Simulation summary

* a-HfO$_2$ surface, F surface density 6.7 nm⁻², reaction Hf* + 4 F* + 4 SiH4(g) → Hf vacancy + HfH4(g) + 4 SiH3F(g) at a top Hf atom (originally bonded to 5 F and 1 O), lateral cell area of 1.19 nm²: ωB97M-V//r2SCAN+rVV10 (remark: r2SCAN+rVV10 missed its lab check on which materials etch; one patch of a glass that a learned potential made; the surface is metastable, as it has a lower form) overall reaction energy per atom removed 9.09 eV
* bare α-Al2O3(0001), reaction Al* + 3 Hacnac(g) → Al vacancy holding 3 H + Al(acnac)3(g) (acnac = 4-iminopent-2-en-2-olate) at a top Al atom (originally bonded to 3 O), 1.37 nm² cell: r2SCAN+rVV10 (remark: this method missed its lab check on which materials etch) overall reaction energy per atom removed -2.44 eV